Q: What does DFT (PBEsol) give for Al segregated to the coincidence interface between Ir(111) and TiN(001) (solute coverage 1 atom per 1.02 nm², 16:11 coincidence cell, 4.3° rotation, TiN strained 3.6% and 0.3%) (remark: not checked against measurements; an idealized interface, with no sites tried inside the TiN)?
A: The segregation energy at the preferred site with respect to the substitutional position in bulk Ir (negative = exothermic) is -0.22 eV.

Task: estimate the DFT (r2SCAN) result for Co at the Σ9 (114)[1-10] symmetric tilt grain boundary in fcc Ir (substituting on the most open Ir site, one solute atom per 1.25 nm²) (remark: this method missed its lab check).
Answer: segregation energy relative to a substitutional site in bulk Ir (negative = favorable segregation) -0.06 eV

Q: What does DFT (r2SCAN) give for Si at the Ir/TaN coincidence phase boundary, (111) plane of Ir against the N-terminated (0001) plane of WC-type TaN (Ir replaced by a solute atom 0.9 Å from the interface, coverage one solute per 1.02 nm², 16 and 13 surface cells matched, relative rotation 13.9°, TaN strained 2.7% and 2.7%) (remark: not checked against measurements; an idealized interface, with no sites tried inside the TaN)?
A: The segregation energy relative to a substitutional site in bulk Ir (negative = favorable segregation) is -1.48 eV.

Q: What does DFT (r2SCAN) give for magnesium at the coincidence-lattice interface of iridium (111) with the (0001) face of β-phase Si3N4 (Ir replaced by a solute atom 0.4 Å from the interface, coverage one solute per 1.60 nm², 25 and 3 surface cells matched, relative rotation 30°, Si3N4 strained 3.2% and 3.2%) (remark: not checked against measurements; an idealized interface, with no sites tried inside the Si3N4)?
A: The segregation energy relative to a substitutional site in bulk Ir (negative = favorable segregation) is -1.22 eV.

Q: What does DFT (r2SCAN) give for Ag at the Ir(111)/α-quartz SiO2(0001) coincidence interface with O-terminated SiO2 (substitutional at the most loosely packed Ir site, 0.83 nm² per solute, 13:4 supercell matching, rotation 13.9°, in-plane strain in SiO2 of -0.4% and -0.4%) (remark: not checked against measurements; an idealized interface, with no sites tried inside the SiO2; the partner has distorted)?
A: The segregation energy relative to a substitutional site in bulk Ir (negative = favorable segregation) is -1.73 eV.

Task: estimate the RPBE result for Si at the coherent interface of Ir(111) with Ru(0001) (one solute atom per 0.77 nm², matched at 1:1 surface cells, rotated by 0°, Ru strained by 0.5% and 0.5%) (remark: not checked against measurements; an idealized interface, with no sites tried inside the Ru).
Answer: segregation energy at the preferred site with respect to the substitutional position in bulk Ir (negative = exothermic) 0.01 eV

Task: estimate the DFT (PBEsol) result for Si at the Ir(111)/Ti(0001) coincidence interface (1.02 nm² of interface per solute atom, supercell with 16:13 surface cells, rotation angle 13.9°, in-plane strains in Ti of 2.7% and 2.7%) (remark: not checked against measurements; an idealized interface, with no sites tried inside the Ti; the interface's composition is only metastable; a lower structure may exist).
Answer: segregation energy at the preferred site with respect to the substitutional position in bulk Ir (negative = exothermic) -0.20 eV